CaRh2GeP (space group I4mm), (100) surface, 10.1 Å film
functional: PBEsol
density of states within about 0.2 eV of the Fermi level: 0.527 states/eV per atom

epsilon-Fe$_{3}$Ge, (10$\bar{1}$1) slab, film 12.0 angstroms in thickness
functional: optPBE-vdW
density of states within about 0.2 eV of the Fermi level: 0.837 states/eV per atom
spin polarisation near the Fermi level: -23.90 %
largest spin moment on one atom: 2.401 μB

FeRh$_{2}$Sn (space group I4/mmm), (100) slab, film 8.2 angstroms in thickness
functional: LDA
density of states within about 0.2 eV of the Fermi level: 1.090 states/eV per atom
largest spin moment on one atom: 3.097 μB

ZrTi$_{5}$ (space group P$\bar{6}$2m)
functional: r2SCAN
density of states within about 0.2 eV of the Fermi level: 1.006 states/eV per atom

HfSnSe$_{2}$Te$_{2}$ (space group C2/m)
functional: WC
density of states within about 0.2 eV of the Fermi level: 0.420 states/eV per atom

V$_{2}$FePt$_{6}$ (space group P$\bar{6}$2m), (10$\bar{1}$0) slab, film 12.7 angstroms in thickness
functional: r2SCAN
remark: not the ground state
density of states within about 0.2 eV of the Fermi level: 0.779 states/eV per atom
spin polarisation near the Fermi level: 12.87 %
largest spin moment on one atom: 3.414 μB

Ir$_{3}$Ni (space group Pmmm), (110) slab, film 8.7 angstroms in thickness
functional: HSE06
density of states within about 0.2 eV of the Fermi level: 0.749 states/eV per atom

Zr$_{2}$Rh$_{2}$In (space group P4/mbm)
functional: PBEsol
density of states within about 0.2 eV of the Fermi level: 0.644 states/eV per atom
shear modulus (Hill average): 54.81 GPa
Young's modulus (Hill average): 147.2 GPa
elastic constant C11: 216.1 GPa
elastic constant C12: 127.8 GPa
elastic constant C13: 127.4 GPa

Ag$_{9}$Cu (space group P4/m), (110) slab, film 4.5 angstroms in thickness
functional: SCAN+rVV10
remark: doubtful: the k-mesh, or the interpolation on it, may be too coarse
density of states within about 0.2 eV of the Fermi level: 0.234 states/eV per atom

TiNbVIr (space group F$\bar{4}$3m), (110) slab, film 8.7 angstroms in thickness
functional: HSE06
density of states within about 0.2 eV of the Fermi level: 0.592 states/eV per atom

Ta$_{4}$Mn (space group I4/m)
functional: PBEsol
density of states within about 0.2 eV of the Fermi level: 0.842 states/eV per atom

CoPt$_{3}$Cu$_{2}$ (space group Pmm2), (110) slab, film 6.5 angstroms in thickness
functional: PBEsol
density of states within about 0.2 eV of the Fermi level: 1.199 states/eV per atom
spin polarisation near the Fermi level: -42.94 %
largest spin moment on one atom: 1.982 μB

Ta$_{5}$W$_{4}$Cu (space group P4/mmm), (101) slab, film 12.6 angstroms in thickness
functional: PBEsol
density of states within about 0.2 eV of the Fermi level: 0.856 states/eV per atom

Pt2Au, (0001) film, about 14 Å thick ({111} on the underlying cubic axes), with Pd for the outermost Pt
functional: HSE06
density of states within about 0.2 eV of the Fermi level: 0.757 states/eV per atom

AuAg4In, (100) film, about 13 Å thick (on the ordered crystal's own axes), with Pd for the outermost Ag
functional: HSE06
remark: doubtful
density of states within about 0.2 eV of the Fermi level: 0.250 states/eV per atom

Pt$_{3}$Ni, thin (100)-oriented layer, approximately 8 Å thick
functional: HSE06
density of states within about 0.2 eV of the Fermi level: 0.447 states/eV per atom
spin polarisation near the Fermi level: -31.18 %
largest spin moment on one atom: 1.474 μB

HfCu$_{2}$ (space group P6/mmm), (11$\bar{2}$0) slab, film 6.3 angstroms in thickness
functional: PBEsol
density of states within about 0.2 eV of the Fermi level: 1.038 states/eV per atom

Ti$_{5}$WGe$_{2}$Si$_{2}$ (space group Cmmm), (100) slab, film 7.1 angstroms in thickness
functional: HSE06
density of states within about 0.2 eV of the Fermi level: 0.555 states/eV per atom

PdNiAuIn$_{2}$ (space group P3m1)
functional: HSE06
density of states within about 0.2 eV of the Fermi level: 0.333 states/eV per atom

IrNi (space group R$\bar{3}$m)
functional: vdW-DF
density of states within about 0.2 eV of the Fermi level: 1.524 states/eV per atom
mean Fermi velocity: 3.523 10⁵ m/s

AgCu (space group P4/nmm)
functional: PBEsol
density of states within about 0.2 eV of the Fermi level: 0.296 states/eV per atom

CaMgNi$_{2}$In$_{4}$ (space group Amm2), (010) slab, film 4.2 angstroms in thickness
functional: r2SCAN+rVV10
density of states within about 0.2 eV of the Fermi level: 0.523 states/eV per atom

Mn$_{2}$FeGa (space group Fm$\bar{3}$m), (110) slab, film 4.1 angstroms in thickness
functional: HSE12
density of states within about 0.2 eV of the Fermi level: 0.189 states/eV per atom
spin polarisation near the Fermi level: 89.06 %
largest spin moment on one atom: 4.005 μB

beta-diniobium carbide (space group P$\bar{3}$1m)
functional: PBEsol
density of states within about 0.2 eV of the Fermi level: 0.470 states/eV per atom